Computed values

RhSn2 in contact with AlN(0001) / DFT-r2SCAN / interfacial energy γ: 1.97 J m-2
YZn3 on diamond(001) / DFT-r2SCAN / interfacial energy γ: 3.93 J m-2
Pd3Sn in contact with 3C-SiC(110) / DFT-r2SCAN / interfacial energy γ: 1.46 J m-2
Zr6FeAl2 in contact with 6H-SiC(000-1) / DFT-r2SCAN / interfacial energy γ: 1.50 J m-2
TiIr in contact with GaN(000-1) / DFT-r2SCAN / interfacial energy γ: 0.09 J m-2
TaNi2 in contact with InAs(100) / DFT-r2SCAN / interfacial energy γ: 0.98 J m-2
WN in contact with AlN(0001) / DFT-r2SCAN / interfacial energy γ: 0.15 J m-2
Zr3Si2 in contact with Cd2SeTe(001) / DFT-r2SCAN / interfacial energy γ: -0.05 J m-2
Ti2N on c-BN(110) / DFT-r2SCAN / interfacial energy γ: 3.29 J m-2
TiRu in contact with 4H-SiC(000-1) / DFT-r2SCAN / interfacial energy γ: 2.51 J m-2
ZrIr3 in contact with 4H-SiC(000-1) / DFT-r2SCAN / interfacial energy γ: 1.23 J m-2
Mg2La in contact with β-Ga2O3(001) / DFT-r2SCAN / interfacial energy γ: -3.96 J m-2
Gd in contact with 3C-SiC(110) / DFT-r2SCAN / interfacial energy γ: 0.44 J m-2
TaRu in contact with Si(110) / DFT-r2SCAN / interfacial energy γ: -0.02 J m-2
CoAl in contact with ZnO(000-1) / DFT-r2SCAN / interfacial energy γ: -1.89 J m-2
Y3Si5 in contact with Si(100), with segregated Sn / DFT-r2SCAN / interfacial energy γ: 1.08 J m-2